## TiNbO$_4$ in I$\bar{4}$m2, no. 119
LAK results
net magnetic moment μ: 0.14 μB per atom

## potassium cobalt fluoride (KCoF$_3$) in P4/mmm, no. 123, at 1.5 GPa
HSE06 results
net magnetic moment μ: 0.00 μB per atom

## LuCrB3C in Pbam
PBE results
net magnetic moment μ: 0.00 μB per atom

## Rb$_2$CrF$_6$ in Fm$\bar{3}$m, no. 225, (001)-plane biaxial strain: +3%, cell clamped out of plane
PBEsol results
net magnetic moment μ: 0.22 μB per atom

## Mn$_2$SSe in P$\bar{6}$m2, no. 187, under uniaxial strain of -2% in the [1$\bar{1}$00] direction
PBEsol results
net magnetic moment μ: 0.00 μB per atom

## Sc$_2$Ru$_3$Fe$_3$C$_2$ in P$\bar{4}$m2, no. 115
revPBE results
net magnetic moment μ: 0.27 μB per atom

## TaVSe$_5$ in I4mm, no. 107
PBE results
net magnetic moment μ: 0.05 μB per atom

## La$_2$RuAlO$_6$ in P4/mmm, no. 123, at 9 GPa
rev-vdW-DF2 results
net magnetic moment μ: 0.00 μB per atom

## Fe3Co2Mn in P-3m1
PBEsol results
net magnetic moment μ: 2.15 μB per atom

## Rb$_2$MnTe$_2$ in Ibam, no. 72, -1.5% (001) biaxial strain
PBEsol results
net magnetic moment μ: 1.00 μB per atom

## Eu$_2$RuSi$_3$ in P6/mmm, no. 191
PBE+U results
net magnetic moment μ: 2.32 μB per atom

## FeGa$_2$ in P4/mmm, no. 123
RPBE results
net magnetic moment μ: 0.71 μB per atom